r²SCAN+rVV10 predicts that AgLaBaTe3 (P21/m) has a pressure derivative of the band gap of -55.1 meV/GPa, a calculated derivative of the band gap with respect to ln V of 1.88 eV, a calculated derivative of the smallest direct gap with respect to ln V of 1.15 eV and a K of 34.2 GPa.

r2SCAN meta-GGA gives Sr2Sb2O2Se3 (C2/m) a pressure derivative of the band gap of -37.9 meV/GPa, a calculated derivative of the band gap with respect to ln V of 1.53 eV, a calculated derivative of the smallest direct gap with respect to ln V of 0.81 eV and a K of 40.4 GPa.

r2SCAN meta-GGA predicts that Ti2SrBaN4 (P4mm) has a pressure derivative of the band gap of -18.3 meV/GPa, a calculated derivative of the band gap with respect to ln V of 2.08 eV, a calculated derivative of the smallest direct gap with respect to ln V of 0.93 eV and a K of 113 GPa.

r2SCAN meta-GGA gives ZnBeS2 (Pna21) a pressure derivative of the band gap of -0.8 meV/GPa, a calculated derivative of the band gap with respect to ln V of 0.07 eV and a K of 87.2 GPa.

r2SCAN meta-GGA gives ZrCrAgSe4 (Imma) a pressure derivative of the band gap of -34.8 meV/GPa, a calculated derivative of the band gap with respect to ln V of 2.34 eV, a calculated derivative of the smallest direct gap with respect to ln V of 2.34 eV, a log-log slope of magnetic moment versus volume of 0.52 and a K of 67.2 GPa.

r2SCAN meta-GGA gives CuMg2GaS4 (I-42m) a pressure derivative of the band gap of 74.8 meV/GPa, a calculated derivative of the band gap with respect to ln V of -5.24 eV, a calculated derivative of the smallest direct gap with respect to ln V of -5.24 eV and a K of 70.1 GPa.

r2SCAN meta-GGA gives Bi(TeO3)F (Pca21) a pressure derivative of the band gap of 9.0 meV/GPa, a calculated derivative of the band gap with respect to ln V of -0.54 eV, a calculated derivative of the smallest direct gap with respect to ln V of -0.48 eV and a K of 60.1 GPa.

r2SCAN meta-GGA gives MgAg3F6 (P21/c) a pressure derivative of the band gap of 14.2 meV/GPa, a calculated derivative of the band gap with respect to ln V of -1.02 eV, a calculated derivative of the smallest direct gap with respect to ln V of -0.80 eV, a log-log slope of magnetic moment versus volume of 0.10 and a K of 71.7 GPa.